DFT results

[DFT-r2SCAN] Be2S3Zn [Cc], (101) face: surface energy σ = 0.62 J/m²
[r2SCAN+rVV10] CoIn2S4 [Fd-3m]: heat of formation = -0.68 eV per atom
[r2SCAN+U] Ba4CaFe6LaO16 [P4/mmm]: heat of formation = -2.44 eV per atom
[r2SCAN+U] BaFe8O24Sr11 [Cm], (001) face: surface energy σ = 0.86 J/m²
[DFT-HSE06] CdMg15O16 [Cmmm]: heat of formation = -2.67 eV per atom
[r2SCAN+rVV10] Br3Cd2Cl7Tl6 [Cm]: atomic volume = 28.9 Å3/atom
[DFT-r2SCAN] Cu4Ni2Sn5 [C2/c]: density ρ = 8.53 g cm⁻³, energy relative to competing phases = 13 meV atom⁻¹, crystal binding energy relative to isolated atoms = 3.79 eV per atom, electronic DOS g(EF) = 0.33 per eV per atom
[r2SCAN+rVV10] CsTi6Sb8 [P6/mmm]: incompressibility = 40 GPa